Simulation summary

Si(111) with one F on each top Si atom, etch step (*Si)2SiF2 + F(g) → (*Si)SiF3 + *Si• (F• breaking the Si-Si back bond; once the site has reacted with 1 F2), 1.15 nm² cell by RPBE//r2SCAN+rVV10 (remark: not checked against measurements; an adsorbed atom starts beneath the surface; the path was followed in a higher electronic state) -> reaction energy ΔEr from the isolated reactants to the product -3.97 eV
clean Mo(110), reaction AlEt3 → C6H14Al* + H* (by C-H scission; AlEt3 = triethylaluminium) at a full inhibitor layer of butanethiol (bound by BuSH → C4H9S* + ½ H2; 5.9 per nm²), less one molecule per cell,, 1.54 nm² cell by rev-vdW-DF2//r2SCAN+rVV10 (remark: not checked against measurements; the inhibitors move aside, over an unknown barrier) -> reaction energy from the separated reactants to the adsorbed products 0.87 eV
CH3C(O)2CHC(CH2)O + O → CH3C(O)2CHC(CH)O + OH reaction with all species adsorbed on Ru(10-11) by r2SCAN+rVV10//rev-vdW-DF2 (remark: not checked against measurements) -> ΔrE for separately adsorbed species 0.62 eV
reaction Co(Me-amd)* + H* → Co* + HMe-amd* on Co/Si-terminated CoSi(100), HMe-amd: N,N'-dimethylacetamidine, Me-amd: N,N'-dimethylacetamidinate by rev-vdW-DF2 (remark: this method puts whole depositions too far uphill) -> ΔrE for separately adsorbed species 0.80 eV
Si0.5Ge0.5(100)-(2×1) slab with every dimer atom bonded to a single Cl, etch step (*Si)SiCl3 → *SiCl + SiCl2(g) (SiCl2 leaving; once the site has reacted with 2 Cl2), 1.22 nm² cell by ωB97M-V//r2SCAN+rVV10 (remark: r2SCAN+rVV10 missed its lab check on desorption; includes the strain of a crowded layer; one random arrangement of the alloy) -> net reaction energy after product desorption 0.81 eV
a-Si3N4 surface bearing 4.3 NH2 groups and 4.3 NH groups per nm², reaction N-H* + AlH3(NMe3) → N-AlH2(NMe3)* + H2 (AlH3(NMe3) = trihydrido(trimethylamine)aluminium), 1.16 nm² cell by r2SCAN+rVV10 (remark: not checked against measurements; its edge-sharing tetrahedra may be unusually reactive; one patch of a glass that a learned potential made; the slab has a lower form) -> reaction energy from the separated reactants to the adsorbed products -1.27 eV, E(separated products) − E(separated reactants) -1.16 eV, reaction energy including product desorption, relative to the separated reactants, with the surface annealed -1.28 eV, desorption energy of the gaseous by-product 0.11 eV
Cu2O(100) slab with 5.6 bridge-bonded OH per nm² (native Cu oxide model), reaction C4H12NOSi* + H2O → C4H13NOSi + OH* at a full inhibitor layer of bis(dimethylamino)dimethylsilane (bound by SiMe2(NMe2)2 + H* → SiC4H12N* + C2H7N; 1.4 per nm²), 1.43 nm² cell by r2SCAN+rVV10 (remark: this method missed its lab check on layers' densities and losses) -> reaction energy from the separated reactants to the adsorbed products 0.71 eV, E(separated products) − E(separated reactants) 0.82 eV, desorption energy of the gaseous by-product 0.11 eV
amorphous SiO2 after drying, with exposed, strained Si and a free OH coverage of 1.4 per nm², reaction O-H* + Ge2H6 → O-GeH3* + GeH4, 1.45 nm² cell by r2SCAN+rVV10 (remark: not checked against measurements; one patch of a glass that a learned potential made; the slab has a lower form) -> reaction energy from the separated reactants to the adsorbed products -0.33 eV, E(separated products) − E(separated reactants) -0.05 eV, desorption energy of the gaseous by-product 0.28 eV
clean W(110), reaction HfCp(NMe2)3 → C11H22HfN3* + H* (by C-H scission; HfCp(NMe2)3 = (cyclopentadienyl)tris(dimethylamido)hafnium) at a full inhibitor layer of benzaldehyde (bound by benzaldehyde → C7H5O* + ½ H2; 2.0 per nm²), less one molecule per cell,, 1.48 nm² cell by rev-vdW-DF2//r2SCAN+rVV10 (remark: not checked against measurements) -> reaction energy from the separated reactants to the adsorbed products -2.49 eV
fluorinated monoclinic ZrO2(-111), with 18.0 F per nm², etch step *ZrF5 + *O + HF(g) + HF(g) → *ZrF5-F + *O-H + HF(g) (HF splitting its H-F bond over ZrF5 and O, with a second HF as the proton's relay), 1.33 nm² cell by rev-vdW-DF2//r2SCAN+rVV10 (remark: not checked against measurements; other bonds change too; the product isn't quite the equation's; the surface is metastable, as it has a lower form) -> net energy change from isolated reactants to isolated products 0.19 eV, reaction energy before product desorption (relative to isolated reactants) -0.27 eV, desorption energy of the gas-phase product 0.46 eV
borophosphosilicate glass with three B and two P to 14 Si (modelled as Si28B6P4O75), reaction B-O + HCl → B-Cl + H-O of one molecule with one B-O bond, at one 1.36 Å bond picked as typical, with the attacked B bonded to 3 O, and the leaving O to 1 B and 1 Si at an angle of 137° to the bond by r2SCAN+rVV10 (remark: this method missed its lab check on reaction energies; the glass is a bond-switching model; the attacked bond doesn't fully break) -> net reaction energy E_rxn (reference: molecule in vacuum and empty glass matrix, negative values favorable) 0.32 eV
step in which adsorbed Al(CH3)3Cl and adsorbed ScCl2 react to give adsorbed Al(CH3)2Cl and adsorbed Sc(CH3)Cl2 on Al/Sc-terminated Al3Sc(111) by rev-vdW-DF2 (remark: this method puts whole depositions too far uphill; an adsorbate has partly split) -> ΔrE for separately adsorbed species -0.67 eV
bare TiN(100), reaction RuO4 → RuO3* + O* at a full inhibitor layer of ethanethiol (bound by EtSH → C2H5S* + ½ H2; 5.0 per nm²), 1.78 nm² cell by r2SCAN+rVV10 (remark: not checked against measurements; other bonds change too; the inhibitors move aside, over an unknown barrier) -> reaction energy from the separated reactants to the adsorbed products -5.26 eV
dissociation step *CH3CH(C)NC(CH3)NCH(CH)CH3 → *CH3CH(C)NC(CH3)N + *CH3CHCH on the (0001) facet of Co by optB88-vdW//rev-vdW-DF2 (remark: not checked against measurements) -> ΔrE for separately adsorbed species -0.44 eV
the reaction C2H6* → C2H5* + H* on Si-terminated C54-TiSi2(111) by rev-vdW-DF2 (remark: not checked against measurements) -> ΔrE for separately adsorbed species 0.11 eV
reaction Ti(CH3CH(CH2)CH3)Cl3* → Ti(CH3C(CH2)CH3)Cl3* + H* on Al-terminated γ-TiAl(110) by optB88-vdW//rev-vdW-DF2 (remark: this method puts whole depositions too far uphill) -> ΔrE for separately adsorbed species 0.18 eV
dissociation of adsorbed RhF into adsorbed Rh and F on Rh(111) by optB88-vdW//rev-vdW-DF2 (remark: this method puts whole depositions too far uphill) -> ΔrE for separately adsorbed species 0.60 eV
SiF2CH3_ads → SiFCH3_ads + F_ads on silicon-terminated CoSi2(111) by rev-vdW-DF2 (remark: not checked against measurements) -> ΔrE for separately adsorbed species 0.32 eV
CH3C(O)CHC(CH2)O_ads → CH3C(O)CHCCH2_ads + O_ads on silicon-terminated NiSi2(111) by RPBE//rev-vdW-DF2 (remark: not checked against measurements) -> ΔrE for separately adsorbed species 0.12 eV
H loss from adsorbed CHOH to give COH* and H* on β-Mo2N(001) with Mo/N termination by r2SCAN+rVV10//rev-vdW-DF2 (remark: not checked against measurements; the program warned about an electronic state) -> ΔrE for separately adsorbed species -0.45 eV
amorphous Al2O3 with 7.2×10¹⁴ OH/cm², reaction O-H* + Mo(PhEt)2 → O-Mo(PhEt)(PhEt·H)* (Mo(PhEt)2 = bis(ethylbenzene)molybdenum) at a full inhibitor layer of bis(dimethylamino)dimethylsilane (bound by SiMe2(NMe2)2 + H* → SiC4H12N* + C2H7N; 1.8 per nm²), less one molecule per cell,, 1.11 nm² cell by HSE06-D3(BJ)//r2SCAN+rVV10 (remark: not checked against measurements; one patch of a glass that a learned potential made; the slab has a lower form) -> reaction energy from the separated reactants to the adsorbed products -0.12 eV
the reaction SiHCl2* → SiHCl* + Cl* on Ni(111) by RPBE//rev-vdW-DF2 (remark: not checked against measurements) -> ΔrE for separately adsorbed species -0.41 eV
Cl-transfer step from adsorbed SiCl2 to the Ir(111) surface, SiCl2* → SiCl* + Cl* by rev-vdW-DF2 (remark: not checked against measurements) -> ΔrE for separately adsorbed species -0.27 eV
clean m-HfO2(-111), etch step *Hf + *OH + HCl(g) → *Hf-Cl + H2O(g) (HCl turning OH into H2O; once the site has reacted with 1 HCl), 1.31 nm² cell by rev-vdW-DF2//r2SCAN+rVV10 (remark: not checked against measurements; other bonds change too) -> energy of reaction between the separated reactants and the separated products -0.12 eV, overall reaction energy at the most favorable site found, separated reactants to separated products -0.18 eV, product desorption energy 0.60 eV
IrF* → Ir* + F* on the Al,Ir-terminated (110) face of IrAl by r2SCAN+rVV10//rev-vdW-DF2 (remark: this method puts whole depositions too far uphill) -> ΔrE for separately adsorbed species 0.35 eV
reaction AlH(iPr-amd)* → AlH* + iPr-amd* on Cu(111), iPr-amd: N,N'-diisopropylacetamidinate by rev-vdW-DF2 (remark: this method puts whole depositions too far uphill) -> ΔrE for separately adsorbed species 1.48 eV
reaction Cu(vtms)* → Cu* + vtms* on Al-terminated θ-CuAl2(001), vtms: vinyltrimethylsilane, SiC5H12 by rev-vdW-DF2 (remark: this method puts whole depositions too far uphill; the surface itself rearranges) -> ΔrE for separately adsorbed species -0.20 eV
splitting of SiIN(CH3)2* into N(CH3)2* and SiI* on the Mo3Si(110) surface with silicon as the outermost layer by rev-vdW-DF2 (remark: not checked against measurements) -> ΔrE for separately adsorbed species 0.28 eV
amorphous Ta2O5 with 4.7×10¹⁴ OH/cm², reaction [C6H5N]H* + Hf(NMe2)4 → [C6H5N]Hf(NMe2)3* + HNMe2 (Hf(NMe2)4 = tetrakis(dimethylamido)hafnium) at a full inhibitor layer of aniline (bound by aniline + OH* → C6H6N* + H2O; 3.9 per nm²), less one molecule per cell,, 1.27 nm² cell by rev-vdW-DF2//r2SCAN+rVV10 (remark: not checked against measurements; one patch of a glass that a learned potential made; the slab has a lower form) -> reaction energy from the separated reactants to the adsorbed products -0.22 eV, E(separated products) − E(separated reactants) -0.02 eV
reaction Rh(CH3C(O)CHC(CH2)O)(CO)2* → Rh(CO)2* + CH3C(O)CHC(CH2)O* on Si-terminated MnP-type RhSi(011) (axes b < a < c) by optB88-vdW//rev-vdW-DF2 (remark: this method puts whole depositions too far uphill) -> ΔrE for separately adsorbed species -1.02 eV
non-crystalline SiCN hydrogenated to 39 at.% H (cell formula Si36N22C28H54), reaction Si-N + HCl → Si-Cl + H-N of one molecule with one Si-N bond, at one 1.77 Å bond picked as typical, with the attacked Si bonded to 3 N and 1 C, and the leaving N to 3 Si at angles of 118° and 122° to the bond by r2SCAN+rVV10 (remark: this method missed its lab check on reaction energies; the glass is a bond-switching model) -> net reaction energy E_rxn (reference: molecule in vacuum and empty glass matrix, negative values favorable) -0.79 eV
breakup of surface-bound TaNCl into surface-bound TaCl and N fragments on (10-11)-oriented, N-terminated epsilon-phase TaN by rev-vdW-DF2 (remark: this method puts whole depositions too far uphill) -> ΔrE for separately adsorbed species 0.95 eV